Simulation summary

We ran r2SCAN+rVV10 on the (10-1) Cs6 Ga1 Sb3 surface in P21/m (terminated by Cs over 2 Cs, Sb, Cs and 2 Sb) and found that its calculated energy gap at the surface is 0.73 eV.
When Si-site Al next to a Si-on-N antisite in beta-silicon nitride is calculated with hybrid DFT (HSE06) (remark: Al_Si–Si_N(+4) may not be converged), the metastable (4+/3+) transition level above the valence band is 0.61 eV and the metastable (4+/3+) transition level below the conduction band is 5.16 eV.